Calculated properties

compound & space group & system & functional & remark & principal ²⁹Si hyperfine value (smallest in size) [MHz] & principal ²⁹Si hyperfine value (middle in size) [MHz] & principal ²⁹Si hyperfine value (largest in size) [MHz] \\
\hline
diamond cubic silicon & Fd$\bar{3}$m, No. 227 & Te–O complex (Te$_\text{Si}$–O$_\text{i}$), charge +1, spin 1/2, about Cs symmetry, nucleus: Si with 4 Si at 2.35 to 2.36 Å, 5.75 Å from the atom with the most spin, mean of 2 alike, the lower in isotropic coupling's size of 2 such & HSE & probably depends on the cell's size; the isotropic part lacks core polarization & -18.4 & -18.7 & -20.2 \\
4H-silicon carbide & - & defect pair of a F substitutional on C and a vanadium substitutional on Si, 4H polytype, charge 0, spin 1, on the hexagonal site of Si and the quasi-cubic site of C, about Cs symmetry, nucleus: Si with 4 C at 1.86 to 1.89 Å, 3.05 Å from the atom with the most spin, mean of 2 alike & HSE & the isotropic part lacks core polarization & -4.13 & -4.52 & -5.84 \\